| Formula | Space group | Theory | Result |
|---|---|---|---|
| Ge2 Pd1 Pt2 Sr1 | P-3m1, No. 164 | DFT-r2SCAN | germanium 4p occupation number per atom 3.0; band center ε_4p − E_F of occupied Ge states -3.77 eV |
| F1 Li2 Mn1 O2 | P-1, No. 2 | r2SCAN+U | manganese 3d occupation number per atom 5.0; barycentre of the filled part of the Mn 3d band referenced to the valence band edge E_v -3.72 eV; oxygen 2p occupation number per atom 5.2; barycentre of the filled part of the O 2p band referenced to the valence band edge E_v -3.53 eV; fluorine 2p occupation number per atom 5.8; barycentre of the filled part of the F 2p band referenced to the valence band edge E_v -4.56 eV |
| hafnium dioxide | Pbca, No. 61 | DFT-r2SCAN | hafnium 5d occupation number per atom 1.6; barycentre of the filled part of the Hf 5d band referenced to the valence band edge E_v -3.50 eV; oxygen 2p occupation number per atom 4.9; barycentre of the filled part of the O 2p band referenced to the valence band edge E_v -2.49 eV |
| Cu4 Ge4 La3 | Immm, No. 71 | DFT-r2SCAN | germanium 4s occupation number per atom 1.4; band center ε_4s − E_F of occupied Ge states -8.64 eV; germanium 4p occupation number per atom 3.2; band center ε_4p − E_F of occupied Ge states -2.55 eV |
| C6H16CaN14O10 | P-1, No. 2 | r2SCAN+rVV10 | carbon 2p occupation number per atom 1.9; barycentre of the filled part of the C 2p band referenced to the valence band edge E_v -5.93 eV; oxygen 2p occupation number per atom 4.9; barycentre of the filled part of the O 2p band referenced to the valence band edge E_v -3.93 eV; nitrogen 2p occupation number per atom 3.3; barycentre of the filled part of the N 2p band referenced to the valence band edge E_v -4.00 eV |
| Al1 Cr3 Li4 O8 | P2/m, No. 10 | r2SCAN+U | aluminum 3p occupation number per atom 0.6; barycentre of the filled part of the Al 3p band referenced to the valence band edge E_v -4.94 eV; chromium 3d occupation number per atom 4.1; barycentre of the filled part of the Cr 3d band referenced to the valence band edge E_v -2.24 eV; oxygen 2p occupation number per atom 5.1; barycentre of the filled part of the O 2p band referenced to the valence band edge E_v -3.52 eV |
| Ag2InSn2 | P-1 | DFT-r2SCAN | silver 4d occupation number per atom 9.8; band center ε_4d − E_F of occupied Ag states -5.15 eV; indium 5s occupation number per atom 1.4; band center ε_5s − E_F of occupied In states -5.25 eV; indium 5p occupation number per atom 2.1; band center ε_5p − E_F of occupied In states -3.30 eV |
| C12H12N2O5S | P-1, No. 2 | r2SCAN+rVV10 | nitrogen 2p occupation number per atom 3.4; barycentre of the filled part of the N 2p band referenced to the valence band edge E_v -5.25 eV; sulfur 3p occupation number per atom 1.3; barycentre of the filled part of the S 3p band referenced to the valence band edge E_v -6.28 eV |
| C33H20 | I-4, No. 82 | r2SCAN+rVV10 | carbon 2p occupation number per atom 3.1; barycentre of the filled part of the C 2p band referenced to the valence band edge E_v -4.73 eV; hydrogen 1s occupation number per atom 0.7; barycentre of the filled part of the H 1s band referenced to the valence band edge E_v -6.02 eV |
| Ca1 Cl4 Co1 | Cmcm, No. 63 | r2SCAN+U+rVV10 | cobalt 3d occupation number per atom 7.2; barycentre of the filled part of the Co 3d band referenced to the valence band edge E_v -3.01 eV; chlorine 3p occupation number per atom 5.7; barycentre of the filled part of the Cl 3p band referenced to the valence band edge E_v -1.95 eV |
| Br7 Hg2 K2 Rb1 | I4/mmm, No. 139 | r2SCAN+rVV10 | bromine 4p occupation number per atom 5.6; barycentre of the filled part of the Br 4p band referenced to the valence band edge E_v -1.67 eV |
| Ag5 Ga4 Zn1 | C2/m, No. 12 | DFT-r2SCAN | silver 4d occupation number per atom 9.8; band center ε_4d − E_F of occupied Ag states -5.02 eV; zinc 3d occupation number per atom 10; band center ε_3d − E_F of occupied Zn states -7.95 eV; gallium 4s occupation number per atom 1.3; band center ε_4s − E_F of occupied Ga states -6.12 eV |
| Au1 Cu4 Tb1 | F-43m, No. 216 | DFT-r2SCAN | terbium 5d occupation number per atom 2.7; band center ε_5d − E_F of occupied Tb states -2.93 eV; copper 3d occupation number per atom 9.7; band center ε_3d − E_F of occupied Cu states -3.05 eV; gold 5d occupation number per atom 9.6; band center ε_5d − E_F of occupied Au states -4.84 eV |
| Ag1 Pd1 Sc1 Y1 | P4mm, No. 99 | DFT-r2SCAN | yttrium 4d occupation number per atom 2.1; band center ε_4d − E_F of occupied Y states -2.08 eV; scandium 3d occupation number per atom 1.8; band center ε_3d − E_F of occupied Sc states -2.01 eV; palladium 4d occupation number per atom 9.3; band center ε_4d − E_F of occupied Pd states -3.48 eV |
| Au1 Ca6 In2 | P42/mnm, No. 136 | DFT-r2SCAN | gold 5d occupation number per atom 9.9; band center ε_5d − E_F of occupied Au states -4.92 eV; indium 5s occupation number per atom 1.6; band center ε_5s − E_F of occupied In states -5.35 eV; indium 5p occupation number per atom 3.8; band center ε_5p − E_F of occupied In states -1.28 eV |
| Mn2GaC MAX phase | - | DFT-r2SCAN | manganese 3d occupation number per atom 5.6; band center ε_3d − E_F of occupied Mn states -2.92 eV; gallium 4s occupation number per atom 1.2; band center ε_4s − E_F of occupied Ga states -6.86 eV; gallium 4p occupation number per atom 2.4; band center ε_4p − E_F of occupied Ga states -3.96 eV |